According to r2SCAN, cubic TiMn3Co8Si4 in Pm-3m has a net moment of 1.06 μB per atom.

At the r2SCAN+D4 level, Bi2AsS2 in C2/m shows a net moment of 0.00 μB per atom.

At the r2SCAN level, cubic Co7Zn in Fm-3m shows a net moment of 1.56 μB per atom.

According to r2SCAN+rVV10, β-indium sesquiselenide in R-3m has a net moment of 0.00 μB per atom.

At the r2SCAN level, tetragonal PdHf2O5 in P4/mbm shows a net moment of 0.00 μB per atom.

At the r2SCAN+rVV10 level, monoclinic Cr2RuS5 in P21/c shows a net moment of 0.00 μB per atom.

At the r2SCAN level, NbMnCo in Cmcm shows a net moment of 1.15 μB per atom.

At the r2SCAN+rVV10 level, triclinic MnCu4C2S2 in P1 shows a net moment of 0.00 μB per atom.

According to r2SCAN+rVV10, triclinic InNbF8 in P-1 has a net moment of 0.00 μB per atom.

According to r2SCAN+rVV10, orthorhombic Zn2SnTe4 in Pmn21 has a net moment of 0.00 μB per atom.

At the r2SCAN level, monoclinic Gd3Ni2Pb in P21/m shows a net moment of 3.74 μB per atom.

At the r2SCAN+U level, monoclinic BaLaV2O6 in P2 shows a net moment of 0.00 μB per atom.

At the r2SCAN+rVV10 level, rock salt scandium monosulphide in Fm-3m shows a net moment of 0.00 μB per atom.

At the HSE06 level, monoclinic LiMg8Mn2ScV3O15 in Cm shows a net moment of 0.00 μB per atom.

At the r2SCAN+rVV10 level, Au2MoS4 in P21/m shows a net moment of 0.00 μB per atom.

At the r2SCAN level, MgTa2Mn in P4/mmm shows a net moment of 0.93 μB per atom.

According to r2SCAN, triclinic Nb5Si2 in P-1 has a net moment of 0.00 μB per atom.

At the r2SCAN level, monoclinic praseodymium(III) hydride in C2/m (remark: 4f moments left out) shows a net moment of 0.00 μB per atom.

At the r2SCAN level, tetragonal BaZnSb2O5 in I-4c2 shows a net moment of 0.00 μB per atom.

According to r2SCAN, monoclinic V2FeRuAs2 in P21/m has a net moment of 0.28 μB per atom.

According to r2SCAN+rVV10, triclinic Bi3O4 in P1 has a net moment of 0.00 μB per atom.

According to r2SCAN+rVV10, monoclinic Mn2Ga2Al2Te7Se in Pm has a net moment of 0.00 μB per atom.

According to r2SCAN+rVV10, monoclinic Bi2FeTe5 in C2/m has a net moment of 0.00 μB per atom.

According to r2SCAN, MgB2O4 in Fdd2 has a net moment of 0.00 μB per atom.